First-principles data

Task: estimate the r2SCAN result for Hf2ZrIrN in No. 63.
Answer: electronic DOS at the Fermi energy 0.42 per eV per atom

Q: What does r2SCAN give for BaCu3Si in No. 129?
A: The electronic DOS at the Fermi energy is 0.43 per eV per atom.

Q: What does r2SCAN give for NiPdS2 in P-4m2?
A: The electronic DOS at the Fermi energy is 0.12 per eV per atom.

Q: What does r2SCAN give for Fe5Al in No. 65?
A: The electronic DOS at the Fermi energy is 0.67 per eV per atom.

Task: estimate the r2SCAN+rVV10 result for CaInGaBi in No. 47.
Answer: electronic DOS at the Fermi energy 0.39 per eV per atom

Q: What does r2SCAN give for MoGaAl4 in No. 36?
A: The electronic DOS at the Fermi energy is 0.28 per eV per atom.

Task: estimate the r2SCAN result for HfTiMoNi in No. 216.
Answer: electronic DOS at the Fermi energy 0.47 per eV per atom

Task: estimate the r2SCAN result for Sc6Fe5Al7 in No. 193.
Answer: electronic DOS at the Fermi energy 0.63 per eV per atom